{"formula": "cubic double perovskite TaAlSr₂O₆", "case": "indium at the strontium position, doped with 12.5% indium", "xc": "GGA-PBEsol", "total magnetization of the cell [μB]": 1, "highest spin moment of any atom [μB]": 0.427}
{"formula": "Ba3NiO4", "sg": "R-3c", "case": "Cl substituting for O (next to 6 Ba), 1 in 16", "xc": "r²SCAN", "total magnetization of the cell [μB]": 7}
{"formula": "CoLiRb₂Cl₆", "sg": "No. 164", "case": "neutral interstitial hydrogen atom, supercell size: 30 atoms", "xc": "GGA-PBEsol", "total magnetization of the cell [μB]": 1, "highest spin moment of any atom [μB]": 0.934}
{"formula": "HfGeO₄", "sg": "No. 15", "case": "sodium at the hafnium position, 1 of 4 replaced", "xc": "mBEEF", "total magnetization of the cell [μB]": 3, "highest spin moment of any atom [μB]": 0.603}
{"formula": "AlGa₂B₂As₅", "sg": "No. 160", "case": "cadmium at the gallium position (site 2 of 2), 1 of 6 replaced", "xc": "r²SCAN", "remark": "doubtful", "total magnetization of the cell [μB]": 0.157, "highest spin moment of any atom [μB]": 0.027}
{"formula": "Ca4IrO6", "sg": "R-3c", "case": "Al substituting for Ir, 1 in 4", "xc": "GGA-PBEsol", "total magnetization of the cell [μB]": 4, "highest spin moment of any atom [μB]": 0.648}
{"formula": "pseudobrookite-type Ti₂MgO₅", "case": "vanadium at the titanium position, 1 of 12 replaced", "xc": "BLYP", "total magnetization of the cell [μB]": 1, "highest spin moment of any atom [μB]": 0.883}
{"formula": "PdSrPO₅", "sg": "No. 15", "case": "iridium at the palladium position, 1 of 4 replaced", "xc": "GGA-PBEsol", "remark": "doubtful: two programs disagree under PBEsol", "total magnetization of the cell [μB]": 0.926, "highest spin moment of any atom [μB]": 0.229}
{"formula": "AlCsCl₄", "sg": "No. 62", "case": "sulfur at the chlorine position (site 1 of 3), 1 of 32 replaced", "xc": "r²SCAN+D3(BJ)-ATM", "total magnetization of the cell [μB]": 1, "highest spin moment of any atom [μB]": 0.566}
{"formula": "ordered Mg₀.₂₅Zn₀.₇₅Se₀.₇₅Te₀.₂₅", "sg": "No. 156", "case": "antimony at the tellurium position, 1 of 4 replaced", "xc": "GGA-PBEsol", "remark": "doubtful: the moment doesn't fit the electron count, so bands are partly filled on this k-mesh", "total magnetization of the cell [μB]": 0.556, "highest spin moment of any atom [μB]": 0.121}
{"formula": "TiSn3S6Se2", "sg": "P3m1", "case": "Sb substituting for Sn (site 3 of 3), 1 in 12", "xc": "LDA", "remark": "doubtful: the moment doesn't fit the electron count, so bands are partly filled on this k-mesh", "total magnetization of the cell [μB]": 0.744, "highest spin moment of any atom [μB]": 0.092}
{"formula": "PtS", "sg": "No. 131", "case": "molybdenum at the platinum position, 1 of 16 replaced", "xc": "r²SCAN+rVV10", "remark": "doubtful: the cell's symmetry or starting geometry may have kept it from a lower structure", "total magnetization of the cell [μB]": 0.000, "highest spin moment of any atom [μB]": 0.000}
{"formula": "SnCdAg₂Se₄", "sg": "No. 121", "case": "phosphorus at the selenium position, 1 of 20 replaced", "xc": "B1WC", "total magnetization of the cell [μB]": 1, "highest spin moment of any atom [μB]": 0.213}
{"formula": "Mg₂CaN₂", "sg": "No. 164", "case": "silicon at the nitrogen position, 1 of 12 replaced", "xc": "Hartree-Fock", "total magnetization of the cell [μB]": 1, "highest spin moment of any atom [μB]": 0.306}
{"formula": "ScSbO₄", "sg": "No. 15", "case": "neutral antimony vacancy, supercell size: 24 atoms", "xc": "GGA-PBEsol", "total magnetization of the cell [μB]": 5, "highest spin moment of any atom [μB]": 1.081}
{"formula": "Al₆GaP₄As₃", "sg": "No. 44", "case": "silicon at the phosphorus position (site 2 of 2), 1 of 8 replaced", "xc": "GGA-PBEsol", "remark": "doubtful", "total magnetization of the cell [μB]": 0.172, "highest spin moment of any atom [μB]": 0.029}